We ran r2SCAN on an O atom (bonded to 3 In and 1 Ga at 1.85 to 2.30 Å) in a-InGaZnO₄ (cooling rate 3 K/ps) (defect-free quenched configuration #8) (remark: such values missed their lab check; a learned potential made the glass) and found that its nuclear quadrupole coupling constant C_Q of ¹⁷O is -3.19 MHz and its EFG tensor asymmetry is 0.10.